Simulation summary

Formula; Space group; expt.; Method; E_form [eV/atom]
Cu3LiO2; #72; -; r²SCAN; -0.91
Al3NO3; #166; -; HSE; -2.63
Hg2Na5; #72; Hg2Na5 (phase not stated): formation enthalpy -93.8 kJ/mol; GGA-PBE; -0.18
tetragonal sodium tetrahydridoborate; #137; NaBH4 (Fm-3m): formation enthalpy -191.84 kJ/mol, or -0.33138 eV/atom (single crystal, 298.15 K, solution calorimetry); HSE; -0.35
FeLi3Ni3O8; #12; -; r2SCAN+U; -1.47
Au2Nb4OsTa2; #139; -; r²SCAN; -0.04
Fe2O5P; #15; -; PBE0; -2.06
CsF6MoZn; #74; -; GGA-PBE; -2.43